Mo3Al (Pm-3n), Sc migration by the vacancy mechanism, on Mo's site, paired with a vacancy of Mo by RPBE on r2SCAN geometries (remark: not checked against measurements; an upper bound; activation energies built on it missed their lab check) → migration energy along [010] 3.74 eV, upper bound on the barrier to 3D long-range migration, Em 3.86 eV, highest saddle-point energy for solute jumps, relative to the most stable solute–vacancy pair 2.65 eV
HfC (Fm-3m), Mg migration by the interstitial mechanism by PBEsol on r2SCAN geometries (remark: not checked against measurements) → migration barrier in all three dimensions 1.56 eV, transition-state solution energy of Mg, highest saddle, vs. elemental bulk Mg 9.49 eV
hexagonal titanium diboride (P6/mmm), Pt diffusing interstitially by r2SCAN meta-GGA (remark: not checked against measurements) → migration energy in the (001) plane 2.35 eV, migration barrier in all three dimensions 3.27 eV, ΔE (true interstitial − most stable form, on a host atom's site) 1.88 eV, Em for the direct interstitial mechanism, solute never residing on a host site 0.48 eV
cubic nickel monoaluminide (Pm3̄m), vacancy-mediated migration of Cr, replacing aluminum, with an aluminum-site vacancy as its partner by RPBE on r2SCAN geometries (remark: not checked against measurements; activation energies built on it missed their lab check) → migration barrier in all three dimensions 2.02 eV, highest saddle-point energy for solute jumps, relative to the most stable solute–vacancy pair 2.02 eV
hexagonal niobium(III) nitride (P6̄m2), Sn diffusing interstitially by PBEsol on r2SCAN geometries (remark: not checked against measurements) → migration energy in the (001) plane 3.14 eV, upper bound on the barrier to 3D long-range migration, Em 3.39 eV, transition-state solution energy of Sn, highest saddle, vs. elemental bulk Sn 16.95 eV, ΔE (true interstitial − most stable form, on a host atom's site) 0.59 eV, Em for the direct interstitial mechanism, solute never residing on a host site 2.89 eV
trigonal tungsten hemicarbide (P3̄1m), Be diffusing interstitially by RPBE on r2SCAN geometries (remark: not checked against measurements) → migration energy in the (001) plane 2.02 eV, migration barrier in all three dimensions 2.56 eV, transition-state solution energy of Be, highest saddle, vs. elemental bulk Be 3.70 eV
diffusion of the pair of substitutional Cu and a vacancy on Si sites along the (110) twin boundary in MnP-type NiSi by r2SCAN meta-GGA (remark: not checked against measurements; a path might leave an antisite behind) → migration energy along [001] 1.68 eV, migration energy along [11̄0] 1.68 eV, migration barrier along the easiest direction, referenced to bulk 0.57 eV, migration barrier in the easiest direction minus the bulk's, plus the segregation energy -0.77 eV
diffusion of the pair of substitutional In and a vacancy on Al sites along the Σ5 (310)[001] symmetric tilt grain boundary in L12 Al3Sc by RPBE (remark: not checked against measurements) → migration energy along [001] 1.18 eV, migration energy along [13̄0] 1.94 eV, migration barrier along the easiest direction, referenced to bulk 0.20 eV, migration barrier in the easiest direction minus the bulk's, plus the segregation energy -0.96 eV
gallium monophosphide, Ru diffusing interstitially, path: the lowest for long-range travel, charge 0 by HSE06 hybrid DFT (remark: not checked against measurements) → E_mig 0.87 eV, activation volume for migration (positive when the barrier increases with pressure) 8.2 Å³, biaxial strain sensitivity of the activation energy for migration, (001) plane, tension positive, signed minimum over orientations -54 meV/%, strain derivative of the migration barrier for biaxial strain in the (001) plane (tensile positive), maximum over orientations -48 meV/%, minimum strain derivative of the migration barrier over orientations, uniaxial stress along [110] (tensile strain positive) -44 meV/%, (∂Em/∂ε)_max over orientations, uniaxial stress along [110], tension positive -9 meV/%
diffusion of the interstitial F along the (112)[1-10] symmetric tilt grain boundary in C11b MoSi2 by r2SCAN meta-GGA (remark: not checked against measurements; some host atoms leave their sites in the lowest form; not relaxed in its magnetic state) → migration energy along [111̄] 1.50 eV, migration barrier along the easiest direction, referenced to bulk 1.04 eV, migration barrier in the easiest direction minus the bulk's, plus the segregation energy -2.04 eV
hexagonal hafnium metal (P6₃/mmc), vacancy-mediated migration of Mn, replacing hafnium, with a hafnium-site vacancy as its partner by optB86b-vdW on r2SCAN geometries (remark: not checked against measurements) → migration energy in the (001) plane 0.86 eV, upper bound on the barrier to 3D long-range migration, Em 0.95 eV, highest saddle-point energy for solute jumps, relative to the most stable solute–vacancy pair 0.86 eV, Eb(solute–vacancy), with Eb > 0 for attraction -0.03 eV
tetragonal tungsten silicide (I4/mmm), vacancy-mediated migration of Be, replacing silicon, with a silicon-site vacancy as its partner by optB86b-vdW on r2SCAN geometries (remark: not checked against measurements; activation energies built on it missed their lab check) → migration energy in the (001) plane 0.63 eV, upper bound on the barrier to 3D long-range migration, Em 1.40 eV, highest saddle-point energy for solute jumps, relative to the most stable solute–vacancy pair 0.63 eV
diffusion of the F interstitial or interstitialcy along the Σ5 (310)[001] symmetric tilt grain boundary in rock-salt TiN by r2SCAN meta-GGA (remark: not checked against measurements; may depend on the cell's width) → migration energy along [13̄0] 2.73 eV, migration barrier along the easiest direction, referenced to bulk 1.16 eV, migration barrier in the easiest direction minus the bulk's, plus the segregation energy -4.23 eV
diffusion of the pair of substitutional Cu and a vacancy on Si sites along the coincidence interface of tetragonal MoSi2(110) with Ti-terminated TiN(111), matched at 4:9 surface cells, rotated by 0.1°, TiN strained by 0.9% and 0.6% by DFT (PBEsol) (remark: the same calculation in r2SCAN missed its lab check; an idealized interface) → migration energy along [1̄11] 1.74 eV, in-plane migration barrier perpendicular to [1̄11] 1.74 eV, migration barrier along the easiest direction, referenced to bulk 1.23 eV, migration barrier in the easiest direction minus the bulk's, plus the segregation energy 0.14 eV
trigonal Al₃Ni₂ (P3̄m1), vacancy-mediated migration of Hf, replacing aluminum, with an aluminum-site vacancy as its partner by optB86b-vdW on r2SCAN geometries (remark: not checked against measurements; an upper bound; activation energies built on it missed their lab check) → migration energy in the (001) plane 1.17 eV, upper bound on the barrier to 3D long-range migration, Em 1.49 eV, highest saddle-point energy for solute jumps, relative to the most stable solute–vacancy pair 0.59 eV
hexagonal zirconium boride (P6/mmm), vacancy-mediated migration of Ga, replacing zirconium, with a zirconium-site vacancy as its partner by PBEsol on r2SCAN geometries (remark: not checked against measurements; activation energies built on it missed their lab check) → migration energy in the (001) plane 4.76 eV, upper bound on the barrier to 3D long-range migration, Em 8.67 eV, highest saddle-point energy for solute jumps, relative to the most stable solute–vacancy pair 4.76 eV